rhombohedral Sc2SbAs in R-3m, No. 166 was studied in r²SCAN+rVV10, where its bulk modulus equals 83 GPa.